Computed values

ScMgRhSn (F-43m), (100) surface by PBEsol -> surface energy γ 1.03 J/m^2
orthorhombic NaAlSb₄ (Pnma), (001)-oriented surface by r2SCAN+rVV10 -> surface energy γ 0.47 J/m^2
orthorhombic YBiO₂Se (Cmcm), (010)-oriented surface by r²SCAN (remark: may be polar) -> surface energy γ 1.84 J/m^2
Fe2HfGe (Fm-3m), (331) surface, no spin by r2SCAN+rVV10 -> surface energy γ 3.15 J/m^2
orthorhombic MgSiN₂ (Pmc2₁), (120)-oriented surface by r²SCAN -> surface energy γ 1.80 J/m^2
cubic Li₃Al (Pm3̄m), (111)-oriented surface by r²SCAN -> surface energy γ 0.05 J/m^2
trigonal GeSbTe (P3̄m1), (0001)-oriented surface by r2SCAN+rVV10 -> surface energy γ 0.16 J/m^2
orthorhombic Pb₄Sn₂Ta₂O₁₃ (Imm2), (011)-oriented surface by r²SCAN -> surface energy γ 1.07 J/m^2
TaMo4N3 (P-6m2), (10-11) surface by r²SCAN -> surface energy γ 2.96 J/m^2
HgCd3Te4 (P-43m), (100) surface by r2SCAN+rVV10 -> surface energy γ 0.34 J/m^2
tetragonal BePt₄S₅ (I4̄m2), (107)-oriented surface by r²SCAN (remark: may be polar) -> surface energy γ 1.17 J/m^2
CoZn (C2221), (001) surface by r²SCAN -> surface energy γ 1.78 J/m^2
orthorhombic Tl₂SmCl₅ (Pnma), (211)-oriented surface by r2SCAN+rVV10 (remark: perhaps lowered by a distortion) -> surface energy γ 0.33 J/m^2
HfTaB4 (P6/mmm), (0001) surface by r²SCAN -> surface energy γ 3.18 J/m^2
tetragonal Ca₅Fe₂N₄ (P4/ncc), (100)-oriented surface by r²SCAN -> surface energy γ 0.80 J/m^2
cubic TaIrSi (F4̄3m), (311)-oriented surface by r2SCAN+rVV10 (remark: may be polar) -> surface energy γ 3.21 J/m^2
orthorhombic FeRuSi₄ (Cmce), (211)-oriented surface, without spin polarization by r²SCAN -> surface energy γ 2.01 J/m^2
triclinic Cs₃Al₃OSe₅ (P1̄), (100)-oriented surface by r²SCAN -> surface energy γ 0.11 J/m^2
orthorhombic K₂NaTeSe₂Cl (Amm2), (011)-oriented surface by r2SCAN+rVV10 (remark: may be polar) -> surface energy γ 0.32 J/m^2
Ba4ZnGa12Sn4P6 (I-43m), (211) surface by r²SCAN -> surface energy γ 0.72 J/m^2
tetragonal Ti₄Ge₃SiO₁₆ (P4̄2m), (110)-oriented surface by r²SCAN -> surface energy γ 1.10 J/m^2
hexagonal W₂ReC₃ (P6̄2c), (213̄0)-oriented surface by r²SCAN -> surface energy γ 3.78 J/m^2
cubic Sn₃As₃P (I2₁3), (310)-oriented surface by r²SCAN (remark: perhaps lowered by a distortion) -> surface energy γ 0.59 J/m^2
rhombohedral Ge₃W₂O₁₂ (R3̄c), (011̄5)-oriented surface by r²SCAN -> surface energy γ 0.80 J/m^2